the gas-phase dissociation TaOCl3 → TaCl3 + O
functional: PBE0-D3(BJ)//ωB97X-D3(BJ)
remark: not checked against measurements; a ground state's spin is unsure
dissociation energy at 0 K: 7.99 eV

gas-phase dissociation PhOMe → Ph + OCH3, parent molecule: anisole
functional: B2GP-PLYP-D3(BJ)//ωB97X-D3(BJ)
remark: not checked against measurements
dissociation energy at 0 K: 4.29 eV

the gas-phase dissociation CH3CO → CMe + O, parent molecule: acetyl radical
functional: r²SCAN-D4//ωB97X-D3(BJ)
remark: not checked against measurements
dissociation energy at 0 K: 7.94 eV

gas-phase dissociation BCl3(SMe2) → BCl2(SMe2) + Cl
functional: r²SCAN-D4//ωB97X-D3(BJ)
remark: not checked against measurements
dissociation energy at 0 K: 4.53 eV

gas-phase dissociation Hf(OMe)4(NHMe2) → Hf(OMe)4 + HNMe2
functional: B2GP-PLYP-D3(BJ)//ωB97X-D3(BJ)
remark: not checked against measurements
dissociation energy at 0 K: 0.81 eV

gas-phase dissociation Zr(allyl)Cl3 → Zr(allyl)Cl2 + Cl
functional: PBE0-D3(BJ)//ωB97X-D3(BJ)
remark: not checked against measurements
dissociation energy at 0 K: 4.36 eV

gas-phase dissociation Si(NMe2)(OMe)3 → Si(NMe2)(OMe)2 + OCH3
functional: r²SCAN-D4//ωB97X-D3(BJ)
remark: not checked against measurements
dissociation energy at 0 K: 4.88 eV

dissociation of TeOBr into TeBr and O in the gas phase
functional: PBE0-D3(BJ)//ωB97X-D3(BJ)
remark: not checked against measurements
dissociation energy at 0 K: 3.49 eV

the gas-phase dissociation InMe3(NH3) → InMe2(NH3) + CH3
functional: CCSD(T)//ωB97X-D3(BJ)
remark: not checked against measurements
dissociation energy at 0 K: 2.84 eV

the gas-phase dissociation [MgF2]2 → MgF2 + MgF2
functional: ωB97M-V//ωB97X-D3(BJ)
remark: not checked against measurements
dissociation energy at 0 K: 2.52 eV

the gas-phase dissociation Ge(OEt)4 → Ge(OEt)3 + OEt
functional: B2GP-PLYP-D3(BJ)//ωB97X-D3(BJ)
remark: not checked against measurements; a structure keeps a stray imaginary mode
dissociation energy at 0 K: 3.97 eV

the gas-phase dissociation RhOF → RhF + O
functional: r²SCAN-D4//ωB97X-D3(BJ)
remark: not checked against measurements; an electronic state is unsure
dissociation energy at 0 K: 4.53 eV

fragmentation of CuH into copper and hydrogen atoms in the vapor phase
functional: CCSD(T)//ωB97X-D3(BJ)
remark: not checked against measurements
dissociation energy at 0 K: 2.74 eV

gas-phase dissociation ZrMeF → ZrMe + F
functional: ωB97M-V//ωB97X-D3(BJ)
remark: not checked against measurements; a ground state's spin is unsure
dissociation energy at 0 K: 6.65 eV

gas-phase dissociation GaH(OtBu) → Ga(OtBu) + H
functional: CCSD(T)//ωB97X-D3(BJ)
remark: not checked against measurements
dissociation energy at 0 K: 1.01 eV

gas-phase dissociation SnMe3(acac) → SnMe2(acac) + CH3, acac: acetylacetonato
functional: ωB97M-V//ωB97X-D3(BJ)
remark: not checked against measurements
dissociation energy at 0 K: 2.85 eV

gas-phase dissociation SiF(OMe) → Si(OMe) + F
functional: ωB97M-V//ωB97X-D3(BJ)
remark: not checked against measurements
dissociation energy at 0 K: 6.59 eV

removal of PF3 from gaseous W(CO)4(PF3) to leave W(CO)4
functional: PBE0-D3(BJ)//ωB97X-D3(BJ)
remark: not checked against measurements
dissociation energy at 0 K: 1.84 eV

the gas-phase dissociation TaHCl → TaCl + H
functional: r²SCAN-D4//ωB97X-D3(BJ)
remark: not checked against measurements; includes a large, rough spin-orbit shift; a ground state's spin is unsure
dissociation energy at 0 K: 3.16 eV

gas-phase dissociation MoCl3(NEt2) → MoCl3 + NEt2
functional: ωB97M-V//ωB97X-D3(BJ)
remark: not checked against measurements
dissociation energy at 0 K: 2.82 eV

the gas-phase dissociation Au(NH3) → Au + NH3
functional: CCSD(T)//ωB97X-D3(BJ)
remark: not checked against measurements
dissociation energy at 0 K: 0.52 eV

gas-phase dissociation TiCl2(OtBu) → TiCl(OtBu) + Cl
functional: r²SCAN-D4//ωB97X-D3(BJ)
remark: not checked against measurements
dissociation energy at 0 K: 4.91 eV

gas-phase dissociation CH3C≡CH → CH3CC + H, parent molecule: propyne
functional: PBE0-D3(BJ)//ωB97X-D3(BJ)
remark: not checked against measurements
dissociation energy at 0 K: 5.63 eV

dissociation of MnF2 into MnF and F in the gas phase
functional: CCSD(T)//ωB97X-D3(BJ)
remark: not checked against measurements
dissociation energy at 0 K: 5.59 eV

the gas-phase dissociation MoCp(NH2) → Mo(NH2) + Cp
functional: PBE0-D3(BJ)//ωB97X-D3(BJ)
remark: not checked against measurements; a structure keeps a stray imaginary mode
dissociation energy at 0 K: 3.74 eV

the gas-phase dissociation Ir(Me-amd)(cod) → Ir(cod) + Me-amd, Me-amd: N,N'-dimethylacetamidinato, cod: 1,5-cyclooctadiene
functional: PBE0-D3(BJ)//ωB97X-D3(BJ)
remark: not checked against measurements
dissociation energy at 0 K: 4.72 eV

dissociation of BHCl into BH and Cl in the gas phase
functional: PBE0-D3(BJ)//ωB97X-D3(BJ)
remark: not checked against measurements
dissociation energy at 0 K: 4.78 eV

the gas-phase dissociation Mg(NH2)(OtBu) → Mg(OtBu) + NH2
functional: PBE0-D3(BJ)//ωB97X-D3(BJ)
remark: not checked against measurements
dissociation energy at 0 K: 3.34 eV

dissociation of TaCl4(OCH2CF3) into TaCl3(OCH2CF3) and Cl in the gas phase
functional: ωB97M-V//ωB97X-D3(BJ)
remark: not checked against measurements
dissociation energy at 0 K: 3.77 eV

gas-phase dissociation HfCl3(NEtMe) → HfCl3 + NEtMe
functional: ωB97M-V//ωB97X-D3(BJ)
remark: not checked against measurements
dissociation energy at 0 K: 4.22 eV

gas-phase dissociation Mo(EtCp)2H → Mo(EtCp)2 + H
functional: B2GP-PLYP-D3(BJ)//ωB97X-D3(BJ)
remark: not checked against measurements
dissociation energy at 0 K: 2.72 eV

the gas-phase dissociation SnF2(OH) → SnF2 + OH
functional: PBE0-D3(BJ)//ωB97X-D3(BJ)
remark: not checked against measurements
dissociation energy at 0 K: 1.59 eV